{"formula": "cubic double perovskite barium ferromolybdate", "xc": "WC", "remark": "doubtful: it includes the strain energy of another functional's geometry", "E_form [eV atom⁻¹]": -2.5}
{"formula": "CsRbPdC2", "sg": "P3m1", "xc": "MACE-MPA-0 (machine-learned potential)", "E_form [eV atom⁻¹]": 0.0}